When interstitial O at the Σ3 (112)[1-10] symmetric tilt grain boundary in CsCl-type IrAl (one solute atom per 0.88 nm²) is calculated with PBEsol (remark: not checked against measurements), the lowest segregation energy relative to an interstitial site in bulk IrAl (negative = favored) is -1.83 eV.